formula, symmetry, case, theory, remark, result
Pt2RhTa3, "P4/mmm, #123", -, HISS, -, electronic DOS in a window of about ±0.4 eV centered on the Fermi energy 0.468 states/eV per atom
TaNb7N4, P3m1, "neutral Nb-on-Ta antisite, 48-atom cell", r²SCAN+SOC, -, electronic DOS in a window of about ±0.4 eV centered on the Fermi energy 0.421 states/eV per atom
ordered Hf0.25Zr0.25Ti0.5Si2, "Pmm2, #25", "substitutional lutetium on the zirconium site, 1-in-4 replacement", GGA-PBEsol, -, electronic DOS in a window of about ±0.4 eV centered on the Fermi energy 0.250 states/eV per atom
ordered PtNi2Al2.5Ga0.5, "I4mm, #107", short dopant–dopant distance, GGA-PBEsol, -, electronic DOS in a window of about ±0.4 eV centered on the Fermi energy 0.409 states/eV per atom; binding energy Eb of the defect pair (negative for attraction) 0.171 eV
Cu2PtMn, "I-4m2, #119", "substitutional zinc on the copper site (site 1 of 2), 1-in-16 replacement", r2SCAN meta-GGA, -, electronic DOS in a window of about ±0.4 eV centered on the Fermi energy 0.314 states/eV per atom; spin polarization around the Fermi energy 2.86 %; total spin moment per cell 0.161 μ_B; largest atomic spin magnetic moment 4.055 μ_B
CaAg2Ga2, P4/nmm, -, HISS, -, electronic DOS in a window of about ±0.4 eV centered on the Fermi energy 0.354 states/eV per atom
BaSrAl4, F-43m, "Ca substituting for Sr, 1 in 4", r2SCAN meta-GGA, -, electronic DOS in a window of about ±0.4 eV centered on the Fermi energy 0.477 states/eV per atom
CuNi5Ge2, "Pbam, #55", "substitutional silicon on the germanium site, 1-in-8 replacement", HSE06 hybrid DFT, -, electronic DOS in a window of about ±0.4 eV centered on the Fermi energy 0.315 states/eV per atom
AlIrMnNb, "F-43m, #216", -, GGA-PBEsol, "doubtful: the average over energy may be far from the value at the Fermi level itself, and can even change the other way", electronic DOS in a window of about ±0.4 eV centered on the Fermi energy 0.320 states/eV per atom
CuZrSc4, "P4/mmm, #123", "neutral scandium antisite on the copper site, 24 atoms/cell", r2SCAN meta-GGA, -, electronic DOS in a window of about ±0.4 eV centered on the Fermi energy 1.385 states/eV per atom
Al5InCaBa4, "P-6m2, #187", -, GGA-PBEsol, -, electronic DOS in a window of about ±0.4 eV centered on the Fermi energy 0.626 states/eV per atom
ordered Ba0.5Sr2.5InGaSn2, "C2, #5", -, GGA-PBEsol, -, electronic DOS in a window of about ±0.4 eV centered on the Fermi energy 0.371 states/eV per atom; formation energy referenced to the Imm2 phases of Ba3InGaSn2 and Sr3InGaSn2 7.542 meV per atom
In3PtSc4, "P4/mmm, #123", "neutral indium antisite on the platinum site, 32 atoms/cell", HSEsol, -, electronic DOS in a window of about ±0.4 eV centered on the Fermi energy 0.586 states/eV per atom
MnScLi2S4, "P2/m, #10", -, r2SCAN meta-GGA, -, electronic DOS in a window of about ±0.4 eV centered on the Fermi energy 0.202 states/eV per atom; spin polarization around the Fermi energy 99.58 %; largest atomic spin magnetic moment 3.920 μ_B
AlCrTaC, "P-6m2, #187", "neutral missing aluminum atom (next to 6 Al and 6 Ta), 32 atoms/cell", r2SCAN meta-GGA, -, electronic DOS in a window of about ±0.4 eV centered on the Fermi energy 0.443 states/eV per atom; spin polarization around the Fermi energy 17.19 %; largest atomic spin magnetic moment 1.991 μ_B
Al2Co2Ge, "P-3m1, #164", "neutral cobalt self-interstitial, 30 atoms/cell", r²SCAN+rVV10, -, electronic DOS in a window of about ±0.4 eV centered on the Fermi energy 0.482 states/eV per atom
AuYSi, "P63mc, #186", "neutral missing yttrium atom, 24 atoms/cell", HSE06 hybrid DFT, -, electronic DOS in a window of about ±0.4 eV centered on the Fermi energy 0.335 states/eV per atom
ZnAuCa4, "P4/mmm, #123", "neutral argon in an interstitial position, 24 atoms/cell", PBEsol+D3(BJ), -, electronic DOS in a window of about ±0.4 eV centered on the Fermi energy 0.764 states/eV per atom
Ta2WMoN4, P3m1, "neutral Ta-on-Mo antisite, 32-atom cell", GGA-PBEsol, -, electronic DOS in a window of about ±0.4 eV centered on the Fermi energy 0.279 states/eV per atom
Nb2CN, "Imm2, #44", "substitutional sulfur on the nitrogen site, doped with 25% sulfur", r2SCAN meta-GGA, -, electronic DOS in a window of about ±0.4 eV centered on the Fermi energy 0.447 states/eV per atom
WTaS3Te, -, "substitutional bismuth on the tellurium site in a sheet, 1-in-6 replacement", HSE06 hybrid DFT, -, electronic DOS in a window of about ±0.4 eV centered on the Fermi energy 0.330 states/eV per atom
Sc2SbBi, "P63/mmc, #194", "substitutional phosphorus on the antimony site, doped with 25% phosphorus", r2SCAN meta-GGA, -, electronic DOS in a window of about ±0.4 eV centered on the Fermi energy 0.247 states/eV per atom
Cu2Zr2P3, "P-1, #2", -, GAM, -, electronic DOS in a window of about ±0.4 eV centered on the Fermi energy 0.373 states/eV per atom
Zn2Cu7Ca3, "C2/m, #12", "neutral missing copper atom (7-fold site), 36 atoms/cell", GGA-PBEsol, -, electronic DOS in a window of about ±0.4 eV centered on the Fermi energy 0.461 states/eV per atom